Computed values

As on Ga's site with added H near the interface of Al2O3 on cation-terminated In0.5Ga0.5As(001), 0.6 Å into the In0.5Ga0.5As from interface 1, the upper cation-terminated (001) face of In0.5Ga0.5As against Al2O3 / HSE06 (remark: one site in one model; one charge is only metastable; the passivant doesn't stay bonded at the defect; includes a wider rearrangement of the stack; this method missed its lab check) / transition level above valence band of In0.5Ga0.5As (+3/+1) -0.10 eV / transition level above valence band of In0.5Ga0.5As (+2/+1) -0.51 eV / transition level above valence band of In0.5Ga0.5As (+1/0) 0.94 eV